DFT results

| Formula | Space group | Method | Result |
|---|---|---|---|
| MgTiRhZn | F-43m | r2SCAN | average Bader charge of Mg 1.58 e; average Bader charge of Ti 1.34 e; average Bader charge of Rh -2.10 e; average Bader charge of Zn -0.82 e |
| La2Y2In | R-3m | r2SCAN | average Bader charge of La 0.81 e; average Bader charge of Y 0.22 e; average Bader charge of In -2.05 e |
| ZrAu<sub>3</sub>Te<sub>4</sub> | P-43m, #215 | r2SCAN+rVV10 | average Bader charge of Au -0.45 e; average Bader charge of Zr 1.74 e; average Bader charge of Te -0.10 e |
| Ac(SH)S | P21/c | r2SCAN+rVV10 | average Bader charge of Ac 2.10 e; average Bader charge of H -0.03 e; average Bader charge of S -1.04 e |